First-principles data

The initial uptake of (1,3-cyclohexadiene)(p-cymene)ruthenium with no inhibitor on Cu₂O(100) (native Cu oxide model, 5.6 bridging OH/nm²) vs. a-SiO₂ (4.1 OH/nm²) (precursor partial pressure 10 Pa) was studied in transition-state theory on rev-vdW-DF2//r²SCAN+rVV10 (no better than guessing on published processes) (remark: this method missed its lab check on sticking probabilities; first steps on ideal surfaces, not a film's selectivity; one patch of a glass that a learned potential made; the limits are for a further step that takes 1 s or no time; the slab has a lower form; this approach missed its lab check on selectivity; uptake on SiO2 may be too low; uptake on oxidised Cu may be too low), where its lower bound of log10 of the oxidized-Cu-to-SiO₂ uptake-rate ratio at 150 °C equals -16.6, its lower bound of log10 of the oxidized-Cu-to-SiO₂ uptake-rate ratio at 250 °C equals -16.0, its lower bound of log10 of the oxidized-Cu-to-SiO₂ uptake-rate ratio at 350 °C equals -15.1, its upper limit of lg(R_Cu,ox/R_SiO₂) at T = 150 °C equals -1.9, its upper limit of lg(R_Cu,ox/R_SiO₂) at T = 250 °C equals 1.0 and its upper limit of lg(R_Cu,ox/R_SiO₂) at T = 350 °C equals 2.2.